First-principles data

HSE06 (partly with r²SCAN force constants) + T-matrix and Boltzmann transport predicts that silver substituting for silicon (Ag_Si) in 4H-silicon carbide (polytype 4H, site Si(h), charge state 0, 3 unpaired e⁻, avg. over directions) (remark: the same calculation in r2SCAN missed its lab check; leaves out scattering by the defect's spin or reorientation; from a small supercell, whose images affect the defect strongly) has a defect concentration n_d that lowers κ_L by 10% at 300 K of 1.4e+18 per cm³ and a defect concentration n_d that lowers κ_L by 50% at 300 K of 4e+19 per cm³.